PF5 in P6_3/mmc, #194 was studied in vdW-DF2 (remark: without LO-TO splitting), where its ω_max(Γ) equals 892 cm⁻¹.
Within MACE-MPA-0 (machine-learned potential), Na2TaBiO6 in Fm-3m, #225 is found to have a lowest zone-center optical phonon frequency (negative if imaginary) of -138.2 cm⁻¹.
Within OFR2, TaRu2 in Cmmm, #65 is found to have a formation enthalpy of -0.23 eV/atom.
Ni5GeAs in P4/mmm, #123 was studied in LAK, where its N(E) within ~0.2 eV of EF equals 0.615 states/eV per atom.